r²SCAN gives Sr6Nb2O11 (P1) an E_hull of 0.0 meV atom⁻¹, an atomisation energy per atom of 6.03 eV per atom and a ρ of 5.03 g/cc.
r2SCAN+U predicts that Ca4Mn3AlO10 (Pm) has a b-axis electron effective mass of 0.54 m_e, a conduction-band effective mass at 12° from the c axis of 0.59 m_e and a me* (12° from a*) of 0.88 m_e.
r2SCAN shifted to the HSE06 gap + spin-orbit coupling gives CsBiSnI6 (P312) a refractive index perpendicular to the c axis at 589 nm of 2.73 and an index of refraction for c-polarized light (589 nm) of 2.56.
r2SCAN+rVV10 shifted to the HSE06 gap gives Rb4ScPu3Se8 (R-3m) a refractive index perpendicular to the c axis at 589 nm of 2.80 and an index of refraction for c-polarized light (589 nm) of 2.26.
r²SCAN gives 119Sn Mössbauer spectroscopy of ZnGa3Sn (P21/m) a Sn isomer shift relative to CaSnO3 or SnO2 of 2.26 mm/s, a nuclear quadrupole splitting of Sn of 0.67 mm/s, a Vzz(Sn) of -7.62 ×10²¹ V/m² and a Sn-site field-gradient asymmetry parameter of 0.59.
r²SCAN gives La2Pd3Ga4Ge (P-4m2) a colour parameter L* of 80, an a* value of 0.00, a CIE b* of 4 and a CIELAB chroma C* of 4.
r²SCAN predicts that Sc6Pd2In (Immm) has a number of 3d electrons per scandium atom in filled states of 1.8, an occupied Sc 3d band centre relative to EF of -1.40 eV, a number of 4d electrons per palladium atom in filled states of 9.2, an occupied Pd 4d band centre relative to EF of -3.98 eV, a number of 5s electrons per indium atom in filled states of 1.3 and an occupied In 5s band centre relative to EF of -5.95 eV.
r2SCAN+U predicts that Bi2FeTiO6 (P1) has a largest sphere-integrated spin magnetic moment of 3.38 Bohr magnetons.
r2SCAN+rVV10 gives C10H11BrO (P21) a single-crystal elastic constant C46 of -2.5 GPa.
r2SCAN+U gives Mg14MnCrO16 (Pmmm) a calculated VBM–CBM gap of 1.49 eV.
r²SCAN gives CaPtSn2 (P21/m) a mean atomic volume of 24.7 Å³/atom.
r²SCAN predicts that Sc5Ni2Ir (I4/mcm) has a bare Drude plasma energy of 2.13 eV, a minimum unscreened plasma energy over polarizations of 1.80 eV, a first (lowest) plasmon energy of 12.62 eV, a solar energy absorption of an opaque layer of 45 %, a visible light transmission (VLT) through a 10 nm film of 28 % and a spectral width of the hyperbolic regime of 0.00 eV.
r2SCAN+U+rVV10 predicts that MnGa2Br8 (C2/m) has a me* (2° from a*) of 0.38 m_e, a b-axis electron effective mass of 0.55 m_e and a conduction-band effective mass at 2° from the c axis of 0.80 m_e.
r²SCAN gives TaCo3In2 (P4/mmm) a modulus of the indium nuclear quadrupole coupling e²Qq/h of 87.1 MHz and a highest-frequency In NQR line of 14.5 MHz.
r²SCAN gives Y2ScCu (P4mm) a density of states at the Fermi energy of 0.93 per eV per atom.
r²SCAN gives La3Co4Sn4 (C2/m) an average QTAIM charge of La of 1.48 e, an average QTAIM charge of Co of -0.38 e and an average QTAIM charge of Sn of -0.73 e.
r²SCAN gives La3NiIn (C2/m) a reflectance at a wavelength of 450 nm of 55 %, a reflectance at a wavelength of 550 nm of 58 %, a reflectance at a wavelength of 633 nm of 59 % and a reflectance at a wavelength of 650 nm of 58 %.
r2SCAN+U gives BaCoRuO5 (P-1) a Vzz(Ba) of -6.52 ×10²¹ V/m², a Ba-site field-gradient asymmetry parameter of 0.60, a modulus of the barium nuclear quadrupole coupling e²Qq/h of 37.2 MHz, a highest-frequency Ba NQR line of 19.7 MHz, a Vzz(Co) of -13.0 ×10²¹ V/m² and a Co-site field-gradient asymmetry parameter of 0.45.
r2SCAN+rVV10 gives Pr2(C2O4)3·6H2O (P21/c) (remark: 4f levels left out) a calculated Eg (direct) of 3.92 eV.
r2SCAN+rVV10 gives Tl5PS4F2 (Amm2) a mean atomic volume of 25.0 Å³/atom.
r²SCAN predicts that K2BaBe2F8 (R-3m) has an average QTAIM charge of K of 0.90 e, an average QTAIM charge of Ba of 1.75 e, an average QTAIM charge of Be of 1.78 e and an average QTAIM charge of F of -0.89 e.
r2SCAN+rVV10 predicts that C19H20INO3 (P1) has a single-crystal elastic constant C45 of 0.4 GPa, a single-crystal elastic constant C46 of 0.7 GPa and a single-crystal elastic constant C56 of -1.0 GPa.
r²SCAN predicts that Li2TiIr2ZnGa2 (P-4m2) has an interband part of Im ε(ω) at a photon energy of 3 eV of 19 and an interband part of Im ε(ω) at a photon energy of 5 eV of 7.5.
r2SCAN+rVV10 gives GeSF2 (Pnna) an a-axis electron effective mass of 0.45 m_e, a b-axis electron effective mass of 0.53 m_e and an electron effective mass me* along the c direction of 0.70 m_e.
r²SCAN gives Hf5Ru6Ga (Immm) a colour parameter L* of 75, an a* value of 2, a CIE b* of 3 and a CIELAB chroma C* of 3.
r²SCAN gives YNbRh2Sb2 (Pmn21) a calculated VBM–CBM gap of 0.76 eV.
r2SCAN+rVV10 predicts that Cs2Tl2HgSe4 (P-1) has an average QTAIM charge of Cs of 0.78 e, an average QTAIM charge of Tl of 0.43 e, an average QTAIM charge of Hg of 0.28 e and an average QTAIM charge of Se of -0.67 e.
r²SCAN gives Sc6Ir5Au (Cmmm) a plasma energy of 4.72 eV, a square root of the mean-square Fermi velocity of 6.23 ×10⁵ m/s, a ρ0λ product of 14.5 ×10⁻¹⁶ Ω m², a lowest plasma frequency ωp of 3.33 eV, an ωp,max of 5.33 eV and a product of resistivity and electron mean free path along the most favourable axis of 11.7 ×10⁻¹⁶ Ω m².
r²SCAN gives Y4Ni2C5 (Pmm2) a density of states at the Fermi energy of 0.24 per eV per atom.
r²SCAN predicts that ZrTaCu (P4/nmm) has a shear modulus of elasticity of 53.3 GPa, a Young modulus of 142 GPa, a ν of 0.33, a ρ of 10.6 g/cc, a bulk modulus of 143 GPa and a Ranganathan–Ostoja-Starzewski anisotropy index of 0.16.
r2SCAN+rVV10 gives GeS2 (Ibam) an average electron effective mass of 0.65 m_e.
r²SCAN gives SrPd2Al9 (P6/mmm) a plasma energy of 4.11 eV, a square root of the mean-square Fermi velocity of 6.30 ×10⁵ m/s, a ρ0λ product of 19.9 ×10⁻¹⁶ Ω m², a lowest plasma frequency ωp of 3.91 eV, an ωp,max of 4.47 eV and a product of resistivity and electron mean free path along the most favourable axis of 17.9 ×10⁻¹⁶ Ω m².